Calculations on LiMoO3 (Imm2) (wavelength: 633, thickness: 10) with PBEsol, from the optical spectrum yield a free-carrier plasma energy of 4.90 eV.

Calculations on hexagonal Li2 P1 Pt1 (P63/mmc) (wavelength: 633, thickness: 10) with r2SCAN, from the optical spectrum yield a free-carrier plasma energy of 5.79 eV.